DFT results

Task: estimate the PBEsol result for the V$_{Ti}^{0}$ defect in Ba$_{3}$Ti$_{2}$PbO$_{9}$ in Amm2, no. 38 (calculated in a cell of 30 atoms).
Answer: M$_{tot}$ per cell 4 Bohr magnetons and largest atomic spin magnetic moment 0.739 Bohr magnetons

Q: What does r2SCAN give for a (0001)-oriented surface of Mg$_{2}$ScPd$_{2}$ in P$\bar{3}$m1, no. 164 (slab thickness = 11.0 Å) (remark: doubtful)?
A: The work function Φ is 3.43 eV.

Q: What does r2SCAN+rVV10 give for the Fe$_{Ti}$ defect in 1T-TiS$_{2}$ (1-in-9 replacement)?
A: The energy of substitution is 4.08 eV.

Task: estimate the r2SCAN-L result for La$_{2}$SnSe$_{5}$ in Pbam, no. 55 (remark: doubtful: it includes the strain energy of another functional's geometry).
Answer: E$_{form}$ -1.58 eV atom⁻¹

Task: estimate the SevenNet-0 (machine-learned potential) result for SrLiCuO$_{2}$ in P$\bar{4}$m2, no. 115.
Answer: E$_{form}$ -1.71 eV atom⁻¹

Q: What does r2SCAN+D3(BJ) give for the Te$_{Mg}$ defect in normal spinel MgAl$_{2}$O$_{4}$ (1-in-8 replacement)?
A: The calculated widest DOS gap near the Fermi level E$_{F}$ is 2.477 eV and the calculated energy gap between occupied and unoccupied states is 2.477 eV.

Task: estimate the r2SCAN result for Co substituting for Pt in PtAu3 in Pmm2 (1 in 8).
Answer: DOS near E$_{F}$ (about ±0.4 eV) 0.394 states/eV per atom, spin polarization around the Fermi energy -7.20 %, M$_{tot}$ per cell 2.091 Bohr magnetons and largest atomic spin magnetic moment 2.113 Bohr magnetons

Q: What does r2SCAN+rVV10 give for V$_{2}$Al$_{3}$ in P4/m, no. 83?
A: The E$_{form}$ is -0.26 eV atom⁻¹.